DFT results

When the (010) surface plane of CuSc2Ge2 in No. 12 (8.1 Å thick layer) is calculated with rev-vdW-DF2, the work function φ is 4.01 eV.